First-principles data

crystal; symmetry; system; theory; remark; result
CaCrO7P2; P-1; (001) facet, outermost layer O, subsurface O; r²SCAN+U; -; "filled surface states above valence top 0.11 eV; tensile surface stress averaged over directions 1.0 N/m"
Ba4O10Ti3; I4/mmm; (100) facet, outermost layer Ba4O10Ti3, subsurface Ba4O10Ti3; r2SCAN; -; "filled surface states above valence top 1.06 eV; tensile surface stress averaged over directions 2.0 N/m"
AlAs2KO7; P-1; (1-10) facet, outermost layer 2 O, subsurface 2 O and Al; r2SCAN; -; "filled surface states above valence top 0.42 eV; tensile surface stress averaged over directions 0.8 N/m"
X2-erbium oxyorthosilicate; C2/c; (001) facet, outermost layer Er, subsurface O, O, O, Er and 2 O; r2SCAN; 4f levels left out; "filled surface states above valence top 0.20 eV; empty surface states below conduction bottom 0.59 eV; tensile surface stress averaged over directions 0.0 N/m"
strontium metavanadate; Pnma; (001) facet, outermost layer O, subsurface O and VO; r2SCAN; -; "filled surface states above valence top 0.44 eV; tensile surface stress averaged over directions 2.4 N/m"
Ca2FeO6Sb; P2_1/c; (10-1) facet, outermost layer 2 O, subsurface O; r²SCAN+U; -; "filled surface states above valence top 0.28 eV; empty surface states below conduction bottom 0.14 eV; tensile surface stress averaged over directions 2.2 N/m"
tetragonal spinel lithium zinc niobate; -; (100) facet, outermost layer a half layer of Li, subsurface 2 O; r2SCAN; -; "filled surface states above valence top 0.12 eV; tensile surface stress averaged over directions 0.2 N/m"
wilhelmkleinite (As2Fe2H2O10Zn); -; (010) facet, outermost layer O, subsurface FeAsO3H; r²SCAN+U; -; "filled surface states above valence top 0.44 eV; empty surface states below conduction bottom 0.50 eV; tensile surface stress averaged over directions 1.1 N/m"
ordered Mg0.75Cd0.25O; Pmn2_1; (010) facet, outermost layer MgCdO, subsurface O; r2SCAN; -; "filled surface states above valence top 0.42 eV; tensile surface stress averaged over directions -1.0 N/m"
Bi2TeO6; Cmce; (001) surface, ending in half a plane of Bi2Te over O; r2SCAN; -; "filled surface states above valence top 0.59 eV; tensile surface stress averaged over directions -1.0 N/m"
BiO9Ta3; P2_1/m; (10-2) facet, outermost layer 2 O, subsurface 2 O and O; r2SCAN; -; "filled surface states above valence top 0.65 eV; tensile surface stress averaged over directions 0.8 N/m"
chromic sulphate; R-3; (10-14) facet, outermost layer O, subsurface CrO2; r²SCAN+U; -; "filled surface states above valence top 0.22 eV; empty surface states below conduction bottom 0.97 eV; tensile surface stress averaged over directions -0.1 N/m"
ordered Ba0.8Sr0.2F2; I4/m; (312) facet, outermost layer Ba4SrF10, subsurface Ba4SrF10; r2SCAN; -; "filled surface states above valence top 0.47 eV; tensile surface stress averaged over directions 0.3 N/m"
diopside (CaMgSi2O6); C2/c; (001) surface, ending in half a plane of O over O; r2SCAN; -; "filled surface states above valence top 1.20 eV; empty surface states below conduction bottom 0.19 eV; tensile surface stress averaged over directions 1.9 N/m"
La(H2PO2)3·H2O; P-1; (010) surface, ending in half a plane of H over O; r²SCAN+rVV10; -; "filled surface states above valence top 0.56 eV; tensile surface stress averaged over directions 0.1 N/m"
B2MgO16S4; C2/c; (11-1) facet, outermost layer O, subsurface O, O, S and MgO; r2SCAN; -; "filled surface states above valence top 1.34 eV; empty surface states below conduction bottom 1.29 eV; tensile surface stress averaged over directions 0.1 N/m"
orthorhombic yttrium molybdate; Pbcn; (011) facet, outermost layer O (out of 3 O), subsurface O, MoO, O, O, O, 2 O (out of 3 O) and O; r2SCAN; -; "filled surface states above valence top 0.86 eV; tensile surface stress averaged over directions 0.8 N/m"
ZnBeO2; I-42d; (101) surface, ending in half a plane of O over Zn; r2SCAN; -; "filled surface states above valence top 0.30 eV; empty surface states below conduction bottom 0.16 eV; tensile surface stress averaged over directions 0.9 N/m"
bismuth oxysulphide; Pnnm; (100) facet, outermost layer O, subsurface Bi and S; r2SCAN; -; "filled surface states above valence top 0.16 eV; tensile surface stress averaged over directions 0.8 N/m"
AgCl3Cs2; Pnma; (100) facet, outermost layer Cs, subsurface Cl; r²SCAN+rVV10; -; "filled surface states above valence top 0.19 eV; tensile surface stress averaged over directions 0.1 N/m"
magnesium metavanadate; C2/c; (11-1) facet, outermost layer O, subsurface V; r2SCAN; -; "filled surface states above valence top 0.64 eV; tensile surface stress averaged over directions -0.3 N/m"
K2NdP2S7; P21/c; (10-3) surface, ending in half a plane of S over half a plane of K4S8, half a plane of S and P; r²SCAN+rVV10; 4f levels left out; "filled surface states above valence top 0.15 eV; tensile surface stress averaged over directions 0.2 N/m"
F6HfPd; Fm-3m; (100) facet, outermost layer F, subsurface PdHfF4; r2SCAN; -; "filled surface states above valence top 0.10 eV; empty surface states below conduction bottom 0.97 eV; tensile surface stress averaged over directions 0.5 N/m"
CaMn(BO3)2; R-3; (01-12) surface, ending in half a plane of O over B, O, half a plane of O and CaMn; r²SCAN+U; -; "filled surface states above valence top 0.15 eV; empty surface states below conduction bottom 0.33 eV; tensile surface stress averaged over directions 0.9 N/m"